Calculated properties

The point defect Mn_Fe in cubic Cs2RbFeF6 (#225) (1 out of 4) was studied in hybrid DFT (HSE06) (remark: doubtful: it includes the strain energy of another functional's geometry), where its substitution energy equals -0.03 eV.
Within DFT (PBEsol), P substituting for O in Y4In2O (P21/m) (1 in 4) is found to have a substitution energy of 4.27 eV.
Within DFT (PBEsol), the point defect In_Ir in tetragonal IrCoGe4 (#123) (1 out of 4) is found to have a substitution energy of 1.91 eV.
Within optB88-vdW, the point defect As_Ge (next to 4 Si) in tetragonal SiGe (#115) (1 out of 32) (remark: doubtful: it includes the strain energy of another functional's geometry) is found to have a substitution energy of 0.53 eV.
Within MACE-MPA-0 (machine-learned potential), the point defect Ge_Mg in rocksaline MgMoN2 (1 out of 8) is found to have a substitution energy of 4.12 eV.
Within r²SCAN+rVV10, the point defect Pb_Al (site 3 of 3) in tetragonal Ag3InAl2Se6 (#82) (1 out of 4) (remark: doubtful: it includes the strain energy of another functional's geometry) is found to have a substitution energy of 2.29 eV.
Within DFT (PBEsol), the point defect Hf_Ca in hexagonal CaAu2Al (#194) (1 out of 8) is found to have a substitution energy of 0.61 eV.
The point defect Ge_Ta in rhombohedral double perovskite Ba2BiTaO6 (1 out of 4) was studied in SevenNet-0 (machine-learned potential), where its substitution energy equals 5.37 eV.
Within DFT (r2SCAN), vanadium at the tungsten position in tetragonal MoWO6 (#99) (1 out of 4) (remark: doubtful) is found to have a substitution energy of 1.69 eV.
Within AM05, the point defect S_Cl (6-fold site) in tetragonal Cs2ScCl5 (#123) (1 out of 20) (remark: doubtful: it includes the strain energy of another functional's geometry) is found to have a substitution energy of 2.90 eV.
The point defect Si_In in monoclinic RbInAs (#12) (1 out of 12) was studied in PET-MAD-S 1.6 (machine-learned potential), where its substitution energy equals 1.14 eV.
Hf substituting for Ti in TiWCo4 (P-6m2) (1 in 6) was studied in r²SCAN+rVV10 (remark: doubtful: it includes the strain energy of another functional's geometry), where its substitution energy equals -0.04 eV.